Computed values

pristine TiN(100), reaction [C3H5O]* + Ru(EtCp)2 → EtCp* + [C3H5O]Ru(EtCp)* (Ru(EtCp)2 = bis(ethylcyclopentadienyl)ruthenium) at a full inhibitor layer of acetone (bound by acetone → C3H5O* + ½ H2; 3.4 per nm²), 1.78 nm² periodic slab, gas held at 10 Pa; transition-state theory on optB88-vdW//r2SCAN+rVV10 (remark: not checked against measurements; from a constrained structure, not a true saddle; the final products' energy is unknown; with estimated vibrations); log10 of the net rate per site in s⁻¹, ignoring competing reactions (150 °C): -47.5; log10 of the net rate per site in s⁻¹, ignoring competing reactions (250 °C): -38.6; log10 of the net rate per site in s⁻¹, ignoring competing reactions (350 °C): -32.5
a-HfO<sub>2</sub> slab with 6.7 surface OH per nm², reaction [C6H6O3P]* + HfCl4 → Cl* + [C6H6O3P]HfCl3* at a full inhibitor layer of phenylphosphonic acid (bound by PhPO3H2 + OH* → PC6H5O3* + H* + H2O; 3.3 per nm²), 1.19 nm² periodic slab, gas held at 10 Pa; transition-state theory on r2SCAN+rVV10 (remark: not checked against measurements; from a constrained structure, not a true saddle; in the adsorbed product the ligand only bridges to the surface; one patch of a glass that a learned potential made; the top may be a constrained point on the way into the layer; the top of the way in, as none of the reaction's own was located; with estimated vibrations); log10 of the reverse rate constant in s⁻¹ (250 °C): 5.4
clean W(110), MoO2Br2 adsorbed, 1.13 nm² periodic slab, gas held at 10 Pa; transition-state theory on r2SCAN+rVV10 (remark: a lower, reacted state exists); log10 of the equilibrium fractional coverage by the intact molecule, ignoring reactions (250 °C): 0.0
clean Ru(0001), reaction AlH3(NMe3) → AlH2(NMe3)* + H* (AlH3(NMe3) = trihydrido(trimethylamine)aluminium) at a full inhibitor layer of butanethiol (bound by BuSH → C4H9S* + ½ H2; 5.7 per nm²), 1.57 nm² periodic slab, gas held at 10 Pa; transition-state theory on rev-vdW-DF2//r2SCAN+rVV10 (remark: not checked against measurements; from a constrained structure, not a true saddle; other bonds change too; the inhibitors move aside, over an unknown barrier; the top may be a constrained point on the way into the layer; with estimated vibrations); log10 of the net rate per site in s⁻¹, ignoring competing reactions (150 °C): -28.2; log10 of the net rate per site in s⁻¹, ignoring competing reactions (250 °C): -22.9; log10 of the net rate per site in s⁻¹, ignoring competing reactions (350 °C): -19.2
clean Cu(100), reaction Ru(tmm)(CO)3 → Ru(tmm)(CO)2* + CO* (Ru(tmm)(CO)3 = tricarbonyl(trimethylenemethane)ruthenium) at a full inhibitor layer of butanethiol (bound by BuSH → C4H9S* + ½ H2; 5.9 per nm²), 1.01 nm² periodic slab, gas held at 10 Pa; transition-state theory on r2SCAN+rVV10 (remark: not checked against measurements; a higher saddle may lie on the way; a surface atom is drawn up, over an unknown barrier; an unconfirmed saddle; with estimated vibrations); Arrhenius activation energy of the reaction from the adsorbed state (250 °C): 3.10 eV; log10 of the prefactor of the reaction from the adsorbed state in s⁻¹ (250 °C): 12.8; log10 of the rate constant of the reaction from the adsorbed state in s⁻¹ (250 °C): -17.1; log10 of the forward rate per site in s⁻¹, ignoring the reverse reaction (250 °C): -28.0
a-SiO<sub>2</sub> slab with 4.1 surface OH per nm², MoCl5 adsorbed on a full inhibitor layer of octylphosphonic acid (bound by OctPO3H2 + OH* → PC8H18O3* + H2O; 4.1 per nm²), less one molecule per cell,, 1.45 nm² periodic slab, gas held at 10 Pa; transition-state theory on HSE06-D3(BJ)//r2SCAN+rVV10 (remark: not checked against measurements; one patch of a glass that a learned potential made; the reference layer relaxed to a lower form; the slab has a lower form; with estimated vibrations); log10 of the equilibrium fractional coverage by the intact molecule, ignoring reactions (400 °C): -7.0